Within DFT-HSE06, Ba2Sn3PbO6 (No. 1) (remark: doubtful: it includes the strain energy of another functional's geometry) is found to have a mixing enthalpy with respect to C2/c BaSn2O3 and C2/c BaPb2O3 of -5.493 meV/atom.